Formula  Symmetry  Case  Theory  Remark  Result
tetragonal MgZnSe2  P-4m2  Fe-on-Zn substitution (Fe_Zn), atomically ordered alloy  r²SCAN+rVV10 with HSE06 band edges  such peaks were too low in GaN; this method missed its lab check on levels  peak emission energy E_em for electron capture at charge +1 (if radiative) 1.62 eV
HfSiO4  I41/amd  Er on Hf's site  r²SCAN with HSE06 band edges + a polaron self-interaction correction  such peaks were too low in GaN; this method missed its lab check on levels  peak emission energy E_em for electron capture at charge 0 (if radiative) 5.29 eV
orthorhombic MgZnO2  Pmc2_1  Ru-on-Zn substitution (Ru_Zn), atomically ordered alloy  r²SCAN with HSE06 band edges  such peaks were too low in GaN  vertical emission energy for radiative hole capture by the +1 state 0.83 eV
rutile TiO2  P42/mnm  Re on Ti's site  r²SCAN with HSE06 band edges  such peaks were too low in GaN  vertical emission energy for radiative hole capture by the +2 state 1.07 eV
α-CaF2  -  Rh-on-Ca substitution (Rh_Ca)  r²SCAN with HSE06 band edges  such peaks were too low in GaN  vertical emission energy for radiative hole capture by the -1 state 4.61 eV
rhombohedral Pb2ZrTiO6  R3m  Pd-on-Zr substitution (Pd_Zr)  r²SCAN with HSE06 band edges  such peaks were too low in GaN  peak emission energy E_em for electron capture at charge 0 (if radiative) 0.83 eV
Zn2SnO4  P4122  Pd on Sn's site  r²SCAN with HSE06 band edges  such peaks were too low in GaN  peak emission energy E_em for electron capture at charge +1 (if radiative) 2.09 eV
CuAu-ordered GaAlAs2  P-4m2  Pd on Ga's site, an ordered alloy  r²SCAN with HSE06 band edges  such peaks were too low in GaN  peak emission energy E_em for electron capture at charge 0 (if radiative) 0.97 eV
3R-MoS2  R3m  Br-on-S substitution (Br_S), 3a site, CN = 3 (Mo), d_avg = 2.40 Å  r²SCAN+rVV10 with HSE06 band edges  such peaks were too low in GaN; this method missed its lab check on levels  vertical emission energy for radiative hole capture by the 0 state 0.89 eV
tetragonal InAlP2  P-4m2  Rh-on-In substitution (Rh_In)  r²SCAN with HSE06 band edges  such peaks were too low in GaN  vertical emission energy for radiative hole capture by the -1 state 1.12 eV
tetragonal GaAlSb2  P-4m2  P-on-Ga substitution (P_Ga), atomically ordered alloy  r²SCAN+rVV10 with HSE06 band edges  such peaks were too low in GaN  vertical emission energy for radiative hole capture by the 0 state 0.53 eV
cubic Ga7AlAs8  F-43m  Sb-on-Al substitution (Sb_Al), atomically ordered alloy  r²SCAN with HSE06 band edges  such peaks were too low in GaN  peak emission energy E_em for electron capture at charge +2 (if radiative) 0.55 eV
InAl3P4  P-43m  Ni on In's site, an ordered alloy  r²SCAN with HSE06 band edges  such peaks were too low in GaN; this method missed its lab check on levels  peak emission energy E_em for electron capture at charge 0 (if radiative) 1.18 eV
cubic MgZn3Se4  P-43m  Pd in an interstitial position (Pd_i), atomically ordered alloy  r²SCAN with HSE06 band edges  a lower state may be missing; such peaks were too low in GaN  peak emission energy E_em for electron capture at charge +1 (if radiative) 1.20 eV
luzonite-type Ga3AlAs4  -  W-on-Ga substitution (W_Ga), atomically ordered alloy  r²SCAN with HSE06 band edges  such peaks were too low in GaN  vertical emission energy for radiative hole capture by the 0 state 0.92 eV